Computed values

## Fe5Co6Ga (Cmmm), +1.5% shear strain between [001] and [010]
PBEsol+DMFT results
largest lasting moment of a d shell in the paramagnet: 2.436 μB
largest instantaneous moment of a d shell: 2.688 μB

## ordered VPtSe2.5Te1.5 (P3m1, #156)
PBEsol+DMFT results
largest lasting moment of a d shell in the paramagnet: 1.748 μB
largest instantaneous moment of a d shell: 2.302 μB
mass enhancement of the quasiparticles: 2.647